| Compound | Space group | Functional | Volume [Å³ per atom] |
|---|---|---|---|
| La₅Si₅I₃ | C2/m, No. 12 | r2SCAN+rVV10 | 29.2 |
| Sr₂PdPt₄Ga₃ | P4̄m2, No. 115 | r2SCAN | 19.5 |